DFT results

Compound & System & Method & Remark & Result \\
\hline
Mo(110), with half a layer of O in threefold hollows (2×1) & reaction MoF6 → MoF5* + F*, 1.12 nm² cell, gas at 10 Pa & transition-state theory on rev-vdW-DF2//r2SCAN+rVV10 & this method missed its lab check on sticking probabilities; from a constrained structure, not a true saddle; includes a rearrangement of the surface; its electronic state is in doubt; with estimated vibrations & Arrhenius parameter E$_{a}$ for the rate constant from the adsorbed state at 250 °C 0.55 eV; log10 of the surface reaction rate constant relative to the adsorbed state, k in s⁻¹, T = 250 °C 8.1; base-10 logarithm of the per-site forward rate in s⁻¹ at 250 °C, assuming no reverse reaction 4.2 \\
methylated amorphous SiO2 (a model of SiOCH), with 2.8 Si-CH3 and 1.4 OH per nm² & reaction C2H3O2* + HCl → AcOH + Cl* at a full inhibitor layer of acetic acid (bound by AcOH + OH* → C2H3O2* + H2O; 0.7 per nm²), 1.45 nm² cell & r2SCAN+rVV10 & one patch of a glass that a learned potential made; the saddle covers only part of the step; the slab may have a lower form & H–O separation at the saddle point for the bond that forms 0.99 angstrom; Cl–Si separation at the saddle point for the bond that forms 2.18 angstrom; d$_{TS}$(Cl–H) of the bond cleaved in the reaction 2.03 angstrom; d$_{TS}$(O–Si) of the bond cleaved in the reaction 2.04 angstrom; lower bound on the magnitude of the imaginary vibrational frequency at the transition state 62 cm^-1; ΔE$_{ZPE}$ of the transition state with respect to the isolated reactants 0.15 eV \\
disordered RuO$_{2}$/Ru(0001) with 3.8 OH nm⁻², a stand-in for ruthenium's native oxide & MoCl5 adsorbed on a full inhibitor layer of acetylacetone (enol) (bound by Hacac + OH* → C5H7O2* + H2O; 2.5 per nm²), at a gas pressure of 10 Pa, in a 1.57 nm² simulation cell & transition-state theory on r2SCAN+rVV10 & not checked against measurements; one patch of a glass that a learned potential made; with estimated vibrations & base-10 logarithm of the equilibrium fractional coverage of the intact adsorbate at 400 °C, without reactions -2.9 \\
clean (100)-oriented TiN surface & reaction C2F3O2* + H2 → CF3COOH + H* at a full inhibitor layer of CF3COOH (bound by CF3COOH → C2O2F3* + ½ H2; 5.6 per nm²), 1.78 nm² supercell & RPBE//r2SCAN+rVV10 & r2SCAN+rVV10 missed its lab check on layers' densities and losses; a higher saddle may lie on the way & E$_{TS}$ − E$_{IS}$, with the adsorbed state as initial state (IS) 1.87 eV; ΔE$_{TS}$ (vs. separated reactants) 1.86 eV \\
bare Ru(0001) & tricarbonyl(trimethylenemethane)ruthenium adsorbed on a full inhibitor layer of acetone (bound by acetone → C3H5O* + ½ H2; 4.4 per nm²), less one molecule per cell,, 1.57 nm² cell & transition-state theory on r2SCAN+rVV10 & not checked against measurements; it binds more strongly between the inhibitors; with estimated vibrations & Arrhenius parameter E$_{a}$ of molecular desorption at 250 °C 0.57 eV; log10 of the prefactor of molecular desorption in s⁻¹ at 250 °C 17.6; lg(k$_{des}$/s⁻¹), molecular desorption, T = 150 °C 10.8; lg(k$_{des}$/s⁻¹), molecular desorption, T = 250 °C 12.1; lg(k$_{des}$/s⁻¹), molecular desorption, T = 350 °C 13.0 \\
W (110), bare & reaction Ru(tmm)(CO)3 → C7H5O3Ru* + H* (by C-H scission; Ru(tmm)(CO)3 = tricarbonyl(trimethylenemethane)ruthenium) at a full inhibitor layer of butanethiol (bound by BuSH → C4H9S* + ½ H2; 6.1 per nm²), less one molecule per cell,, at a gas pressure of 10 Pa, in a 1.48 nm² simulation cell & transition-state theory on rev-vdW-DF2//r2SCAN+rVV10 & not checked against measurements; assumes that the H is carried off; the reference layer relaxed to a lower form; with estimated vibrations & log10(r$_{net}$ / s⁻¹) per site at 150 °C, competing reactions neglected -18.2; log10(r$_{net}$ / s⁻¹) per site at 250 °C, competing reactions neglected -15.4; log10(r$_{net}$ / s⁻¹) per site at 350 °C, competing reactions neglected -13.4 \\
wurtzite CoO(0001) with 5.7 bridging OH per nm² (a model of native cobalt oxide) & reaction Ru(tmm)(CO)3 → C7H5O3Ru* + H* (by C-H scission, and then H2O leaves to the gas; Ru(tmm)(CO)3 = tricarbonyl(trimethylenemethane)ruthenium) at a full inhibitor layer of 3-hexyne (bound by hexyne + H* → C6H11*; 2.8 per nm²), less one molecule per cell,, 1.40 nm² supercell & rev-vdW-DF2//r2SCAN+rVV10 & not checked against measurements; from a constrained structure, not a true saddle; the highest top is that of the by-product's leaving; the true top may be higher; this method nearly closes the oxide's gap & ΔE$_{TS}$ (vs. separated reactants) 1.27 eV; E$_{TS}$ − E$_{IS}$, with the adsorbed state as initial state (IS) 1.74 eV; energy of an earlier top, at which the bonds change (relative to the separated reactants) 0.51 eV \\
hydroxylated monoclinic HfO$_{2}$($\bar{1}$11) surface with 2.3 terminal and 2.3 bridging OH groups per nm² & reaction O-H* + HfCl4 → O-HfCl3* + HCl at a full inhibitor layer of butanethiol (bound by BuSH + OH* → C4H9S* + H2O; 3.8 per nm²), at a gas pressure of 10 Pa, in a 1.31 nm² simulation cell & transition-state theory on r2SCAN+rVV10 & not checked against measurements; from a constrained structure, not a true saddle; other bonds change too; the true top may be higher; with estimated vibrations & log10(r$_{net}$ / s⁻¹) per site at 150 °C, competing reactions neglected -8.5; log10(r$_{net}$ / s⁻¹) per site at 250 °C, competing reactions neglected -7.2; log10(r$_{net}$ / s⁻¹) per site at 350 °C, competing reactions neglected -6.2 \\
OH-terminated amorphous Al$_{2}$O$_{3}$ (7.2 OH nm⁻²) & H2 adsorbed on a full inhibitor layer of butyltrihydroxysilane (bound by Si(nBu)(OH)3 + OH* → SiC4H11O3* + H2O; 3.6 per nm²), 1.11 nm² supercell & r2SCAN+rVV10 & one patch of a glass that a learned potential made; the slab has a lower form & adsorption-induced dipole moment per cell, positive if its positive end points away from the surface 0.00 e Å; zero-point energy (ZPE) contribution to the adsorption energy 0.04 eV; entropy of adsorption in the harmonic approximation at 250 °C and 1 bar -60 J/(mol K) \\
bare β-Mo2N(001) & MoCl5 adsorbed, 1.44 nm² supercell & rev-vdW-DF2//r2SCAN+rVV10 & not checked against measurements; its electronic state is in doubt; r2SCAN+rVV10's magnetism here may be an artefact; the slab has a lower form & adsorption energy of the intact molecule, negative when bound -6.42 eV \\
Cu (111), bare & (cyclopentadienyl)trimethoxohafnium adsorbed on a full inhibitor layer of butanethiol (bound by BuSH → C4H9S* + ½ H2; 6.1 per nm²), less one molecule per cell,, 1.48 nm² supercell & r2SCAN+rVV10 & - & minimum interatomic distance between Hf of the adsorbed molecule and H of the inhibitor layer 2.99 angstrom; elevation of the precursor's Hf above the highest non-hydrogen atom of the undisturbed layer 1.2 angstrom; adsorbate net charge from Bader analysis -0.01 e \\
Pt (111), bare & reaction Ru(dmpd)2 → Ru(dmpd)* + dmpd* (Ru(dmpd)2 = bis(2,4-dimethylpentadienyl)ruthenium), at a gas pressure of 10 Pa, in a 1.07 nm² simulation cell & transition-state theory on rev-vdW-DF2//r2SCAN+rVV10 & this method missed its lab check on sticking probabilities; a higher saddle may lie on the way; an unconfirmed saddle; its electronic state is in doubt; the adsorbed molecule has a nearly broken bond; with estimated vibrations & log10 of the surface reaction rate constant relative to the adsorbed state, k in s⁻¹, T = 250 °C -0.8 \\